Calculated properties

| formula | case | theory | remark | result |
|---|---|---|---|---|
| Cr at the bcc Mo Σ3(110) twist grain boundary | one impurity atom per 0.84 nm² | DFT-r2SCAN | not checked against measurements | FS segregation energy with the solute in its most stable site on either fracture surface, substitutional site in bulk Mo as zero (negative = bound) -0.36 eV |
| Ga at the Mo/β-Si3N4 coincidence phase boundary, (110) plane of Mo against (0001) plane of β-Si3N4 | 1 solute per 1.05 nm², 15:2 surface unit cell match, twist angle 19.5°, Si3N4 strain 3.6% and 1.5% | DFT-r2SCAN | not checked against measurements; an idealized interface, with no sites tried inside the Si3N4; the fracture surfaces are metastable; may not be fully relaxed; the parted face has a broken bond, near which the guest sits; includes a transfer of charge that parted faces wouldn't have | free-surface segregation energy of a solute from a substitutional site in bulk Mo to the Si3N4 fracture surface (negative if bound) -2.06 eV |